[r2SCAN on r2SCAN+rVV10 geometries] freestanding 10-cation-layer (010) slab cleaved from bulk C2/m β-Ga₂O₃, orientation given for a 12.2 × 3.0 × 5.8 Å bulk cell, each surface with 3 NH in place of 3 O per 69 Å² (remark: not checked against measurements): surface energy (mean of both faces, relative to the crystal and free NH3 and H2O at 0 K) = 1.89 J/m^2, energy relative to the bulk β (C2/m) phase and free NH3 and H2O at 0 K = 407.6 meV per cation, reaction energy ΔE per replacement of O with NH on the pristine film, consuming NH₃ and releasing H₂O (negative if favourable) = 0.520 eV
[LDA on r2SCAN+rVV10 geometries] vacuum-separated HfO₂ (001) slab containing 6 cation layers and constructed from the monoclinic structure (space group P21/c), biaxial strain ε = -3%, bare surfaces (remark: not checked against measurements): surface energy (mean of both faces, relative to the equally strained crystal) = 1.86 J/m^2, excess energy over the strain-free bulk monoclinic polymorph (P21/c) = 531.4 meV per cation, parent-crystal energy at the film's strain, referenced to the bulk monoclinic P21/c phase at zero strain = 51.8 meV per cation, vacuum-level difference ΔE_vac between the two sides (absolute value) = 0.00 eV
[LDA on r2SCAN+rVV10 geometries] 2-cation-layer α-Al₂O₃(11-20) slab (corundum, R-3c) in vacuum, indexing cell: 4.8 × 4.8 × 13.0 Å, adsorbates: none (remark: not checked against measurements; it may have no barrier to the lower form; only metastable): surface energy (mean of both faces) = 2.29 J/m^2, energy relative to the bulk α (corundum, R-3c) phase = 1272.1 meV per cation, vacuum-level difference ΔE_vac between the two sides (absolute value) = 0.00 eV
[r2SCAN on r2SCAN+rVV10 geometries] polar o-phase (Pca21) Hf₀.₅Zr₀.₅O₂ (011) film with 6 layers of metal ions and vacuum on both sides, c-axis polarization, alternating hafnium and zirconium planes, uptake of 3 H₂O per face, negative face gaining 1 H⁺ from the positive face, both per 37 Å² cell (remark: not checked against measurements): surface energy (mean of both faces, relative to the crystal and free H2O at 0 K) = -0.16 J/m^2, E − E_ref (ref.: bulk monoclinic P21/c with isolated H₂O at 0 K) = -7.8 meV per cation, E_rel of the parent crystal (reference: bulk monoclinic P21/c) = 54.6 meV per cation, H₂O uptake energy per cell with respect to the clean slab (negative values favor uptake) = -9.449 eV
[r2SCAN+rVV10//rev-vdW-DF2] VSi₂ (P6₂22), (11-21)-oriented surface, outer planes as cut: VSi2/VSi2/VSi/Si at depths of 0.0/0.4/0.7/0.8 Å (remark: not checked against measurements): surface energy = 2.30 J/m^2
[LDA on r2SCAN+rVV10 geometries] vacuum-separated ZrO₂ (-101) slab containing 8 cation layers and constructed from the monoclinic structure (space group P21/c), after adsorption of 3 HF per 35 Å² on each of the two surfaces (remark: not checked against measurements): surface energy (mean of both faces, relative to the crystal and free HF at 0 K) = -1.19 J/m^2, E − E_ref (ref.: bulk monoclinic P21/c with isolated HF at 0 K) = -328.5 meV per cation, ΔE per adsorbed HF with respect to the clean film (negative when adsorption is favored) = -1.992 eV
[r2SCAN on r2SCAN+rVV10 geometries] 4-cation-layer free-standing (100) slab of NaCl-type ZnO (Fm-3m), before adsorption (remark: not checked against measurements): surface energy (mean of both faces) = 0.83 J/m^2, E − E_bulk(wurtzite, P63mc) = 437.3 meV per cation, energy of the crystal that it was cut from relative to the bulk wurtzite (P63mc) phase = 203.3 meV per cation, vacuum-level difference ΔE_vac between the two sides (absolute value) = 0.00 eV
[r2SCAN on r2SCAN+rVV10 geometries] a free-standing (10-10) film of 5 cation layers cut from wurtzite (P63mc) GaN, bare (remark: not checked against measurements): surface energy (mean of both faces) = 1.88 J/m^2, E − E_bulk(wurtzite, P63mc) = 386.7 meV per cation, vacuum-level difference ΔE_vac between the two sides (absolute value) = 0.00 eV